Simulation summary

crystal & space group & theory & bulk modulus [GPa] \\
\hline
O10Os9 & P-1, no. 2 & MACE-MPA-0 (machine-learned potential) & 165 \\